First-principles data

DFT (PBEsol) predicts that a single Ru atom adsorbed on a pseudomorphic Pd single layer on Ru(0001) (remark: the same calculation in r2SCAN+rVV10 missed its lab check on metal adatoms; the added element's arrangement is assumed) has an adsorption energy from the free atom (negative if bound) of -4.097 eV.
r²SCAN+rVV10 gives the etch step (*Ge)3GeH + H2(g) → (*Ge)2GeH2 + *GeH (H2 breaking the Ge-Ge back bond) on Ge(111), with one H on each top Ge atom (1.25 nm² cell) a change in the cell's outward dipole (at the transition state, from the surface before the step) of 0.07 e Å and a change in the cell's outward dipole (with the products adsorbed, from the surface before the step) of -0.02 e Å.
r²SCAN-D4//PBE0-D3(BJ) predicts that the gas-phase reaction SiH3(OH) → SiH2(OH) + H has a bond dissociation enthalpy at 298 K of 367.7 kJ/mol.
DFT (r2SCAN) predicts that monoclinic Ga₂O₃ in C2/m (β-Ga2O3 structure, b < c < a, β = 104°, (100)[011] shear, other stress components relaxed) has a lowest phonon frequency (over a small supercell's wavevectors without the translations, negative if imaginary, at 21% shear strain) of 2.73 THz.
r²SCAN-D4//ωB97X-D3(BJ) predicts that the gas-phase reaction Si(CH3)3(NHSi(CH3)3) + Si(OH)(NH2)3 → Si(CH3)3(OSi(NH2)3) + Si(CH3)3(NH2) (second reactant: a molecular model of a silanol on nitride; surface modeled: silicon nitride) (remark: not checked against measurements) has an activation enthalpy at 298 K (from separated reactants, singlet path) of 80.0 kJ/mol.
RPBE on rescaled PBEsol geometries predicts that cubic Al (331) in Fm3̄m (unreconstructed (111) vicinal) (remark: not checked against measurements) has a work function of 3.97 eV. Measurements on Al (Fm-3m) find a work function of 4.3 eV (approximate value).
RPBE on r²SCAN geometries gives Te on Cu's site at the top of the slip by 1/2[1-10] on (110) in Cu in Fm-3m (remark: not checked against measurements) a segregation energy (on the site nearest the fault plane, negative if bound) of -0.359 eV.
DFT (LDA) predicts that a rutile TiO₂ supercell (8 formula units) containing 2 interstitial Li plus 2 Sc substituting for Ti (energetically most favorable arrangement found, stress-free (C2), referred to the ideal rutile cell with a ≤ b) (remark: the same calculation in r2SCAN+rVV10 missed its lab check; the cell is polar, so this may be a frozen ferroelectric's response; undoped rutile TiO2 comes out much too soft) has a soft-mode frequency along a of 197 cm-1, a soft-mode frequency along b of 211 cm-1, a soft-mode frequency along c of 93 cm-1, a soft-mode share of the ionic permittivity along a of 0.19, a soft-mode share of the ionic permittivity along b of 0.70 and a soft-mode share of the ionic permittivity along c of 0.21.
r²SCAN+rVV10 predicts that B3-type AlN with B at 16.7% cation-site occupancy (relaxed lattice parameters and positions (zero stress), one Al₄₀B₈N₄₈ SQS, no configurational averaging) has a mean Bader charge of Al of 2.49 e, a mean Bader charge of B of 2.18 e and a mean Bader charge of N of -2.44 e.
transition-state theory on r²SCAN+rVV10 gives H2 adsorbed on a full inhibitor layer of ethanethiol (bound by EtSH + OH* → C2H5S* + H2O; 4.5 per nm²) on non-crystalline Al₂O₃ with 7.2 surface OH groups per square nanometer (1.11 nm² supercell, gas pressure 10 Pa) (remark: this method missed its lab check on layers' densities and losses; one patch of a glass that a learned potential made; the slab has a lower form) a log10 of the equilibrium fractional coverage by the intact molecule, ignoring reactions (250 °C) of -8.0.
B2GP-PLYP-D3(BJ)//ωB97X-D3(BJ) gives gaseous Si(CF3)Cl2 (name: dichloro(trifluoromethyl)silicon) (remark: not checked against measurements) a vertical ionization energy of 9.40 eV, an adiabatic ionization energy of 8.22 eV, a vertical electron affinity of 2.04 eV and an anion vertical detachment energy of 3.77 eV.
DFT (r2SCAN) gives a Cu(Ge) center in rutile GeO₂ in P4₂/mnm (most favourable atomic arrangement for each defect charge) (remark: the supercell may bias an open shell's anisotropy; not checked against measurements) a lowest principal value of the elastic dipole (positive if it expands the crystal) (charge 0) of 1.1 eV, a middle principal value of the elastic dipole (positive if it expands the crystal) (charge 0) of 4.6 eV and a highest principal value of the elastic dipole (positive if it expands the crystal) (charge 0) of 5.1 eV.
harmonic transition-state theory on r²SCAN+rVV10//rev-vdW-DF2 predicts that splitting of chemisorbed SiBr₄ into adsorbed SiBr₃ and a bromine adatom on Si-terminated TaSi₂(101̄2) (remark: the same calculation in rev-vdW-DF2 missed its lab check on barriers) has a log10 of the forward rate constant in s⁻¹ (200 °C) of 8.2, a log10 of the forward rate constant in s⁻¹ (300 °C) of 9.0, a log10 of the forward rate constant in s⁻¹ (400 °C) of 9.5, a log10 of the backward rate constant in s⁻¹ (300 °C, per site at unit coverages) of -3.3 and a log10 of the reaction probability per collision from the gas (300 °C) of -3.4.
harmonic transition-state theory on rev-vdW-DF2 predicts that splitting of chemisorbed AlH(CH₃)Br into adsorbed Al(CH₃)Br and a hydrogen adatom on Al-terminated Al₃Ta(110) (remark: this method missed its lab check on barriers) has a log10 of the forward rate constant in s⁻¹ (200 °C) of 7.0, a log10 of the forward rate constant in s⁻¹ (300 °C) of 8.2, a log10 of the forward rate constant in s⁻¹ (400 °C) of 9.1 and a log10 of the reaction probability per collision from the gas (300 °C) of 0.0.
r²SCAN+rVV10 gives single Co atom on free-standing monolayer 1H-WS₂ with one S of the top layer substituted by O (at the first-order saddle point of the penetration path) a deformation energy of the sheet of 3.77 eV.
DFT (r2SCAN) gives a Zn atom (bonded to 4 O; 3.96 Å from the defect) at an O vacancy holding one H (charge -1; as H on metal; the missing O was bonded to 2 In, 1 Ga and 1 Zn; nearest metals Zn at 1.7 Å, Ga at 1.7 Å, In at 2.0 Å, In at 2.3 Å and Zn at 3.2 Å) in InGaZnO₄ quenched into the amorphous state at 3 K ps⁻¹ (remark: not checked against measurements; a learned potential made the glass; it may ionize in a larger cell; metals trap two of the electrons, and in HSE06 such forms are almost never as stable as charge +1; without the cell's charged background, about 0.2 eV higher per unit of positive charge; with the core hole its sign may differ) an initial-state Zn 1s binding-energy shift (relative to its element's mean in the defect-free film) of 0.40 eV and an initial-state Zn 1s binding-energy shift (relative to the same atom without the defect) of -0.08 eV.